DFT results

Compound; Symmetry; Theory; Energy relative to the C2/m order [meV/atom]
ordered Mg₀.₅Zn₀.₅O; R3̄m, No. 166; rigid-ion Morse (force field); -0.608